*W(C₂H₅)F₄ → *W(C₂H₅)F₃ + *F over W(110) was studied in r2SCAN+rVV10//rev-vdW-DF2 (remark: this method puts whole depositions too far uphill), where its ΔE of reaction with adsorbates at infinite separation equals -0.50 eV.
Within scalar-relativistic PBE0, an isolated pair of neutral Ar and Kr atoms (lowest electronic state found, relative to the separate atoms) (remark: the same calculation in r2SCAN missed its lab check on noble gases' repulsion below 80 eV) is found to have an interaction potential at an internuclear distance of 0.2 Å of 11815.8 eV, an interaction potential at an internuclear distance of 0.25 Å of 7227.6 eV, an interaction potential at an internuclear distance of 0.3 Å of 4711.1 eV, an interaction potential at an internuclear distance of 0.35 Å of 3253.5 eV, an interaction potential at an internuclear distance of 0.4 Å of 2351.3 eV and an interaction potential at an internuclear distance of 0.45 Å of 1713.6 eV.